Simulation summary

## tetragonal WMo2 (I4/mmm)
r2SCAN results
electric field gradient Vzz at W: -2.32 ×10²¹ V/m²
tungsten electric field gradient (EFG) asymmetry parameter: 0.00
electric field gradient Vzz at Mo: 0.51 ×10²¹ V/m²
molybdenum electric field gradient (EFG) asymmetry parameter: 0.00
magnitude of e²qQ/h at the Mo site: 0.269 MHz
highest Mo NQR frequency: 0.081 MHz

## monoclinic Sn3AsTeSe (P2_1/m)
r²SCAN+rVV10 results
electric field gradient Vzz at Se: 5.70 ×10²¹ V/m²
selenium electric field gradient (EFG) asymmetry parameter: 0.52